Task: estimate the SevenNet-l3i5 (machine-learned potential) result for Ag1 La1 Mo2 O8 in I4̄.
Answer: Hill-averaged shear modulus G_H 20.53 GPa, isotropic Young's modulus in the Voigt–Reuss–Hill (VRH) scheme 55.98 GPa, second-order elastic constant C11 104.3 GPa, second-order elastic constant C12 56.50 GPa, second-order elastic constant C13 49.75 GPa and second-order elastic constant C33 95.64 GPa

Task: estimate the rVV10 result for Mo1 S3 Te1 W1 in P3m1.
Answer: volume 20.3 Å³ per atom

Task: estimate the rev-vdW-DF2 result for CdI2-type PtO₂.
Answer: volume 11.7 Å³ per atom

Task: estimate the hybrid DFT (HSE06) result for Al1 Mn1 Ni1 Pt1 in F4̄3m (remark: doubtful: the run may have ended in a false, metastable or unconverged electronic or spin state).
Answer: near-Fermi-level density of states (DOS, window half-width ≈ 0.2 eV) 0.404 states/eV per atom, spin polarization near the Fermi level -42.64 % and largest on-site spin moment 4.263 Bohr magnetons